DFT results

| compound | symmetry | method | result |
|---|---|---|---|
| MgTiN<sub>2</sub> | R-3m, #166 | TASK | computed excess of the least direct gap over the band gap in TASK 1.04 eV |
| CNBr | Pmmn | r2SCAN+D4 | volume 22.1 Å³/atom |